Simulation summary

Within r²SCAN on HSE06 geometries, Ge_Si–Co_i in Si (charge +1, spin 1, about C2v symmetry, nucleus: Si with 4 Si at 2.36 to 2.39 Å and 1 Co at 2.75 Å, 2.75 Å from the atom with the most spin, mean of 4 alike) is found to have a spin-up minus spin-down electron count in the atom's Voronoi cell of -0.004 electrons.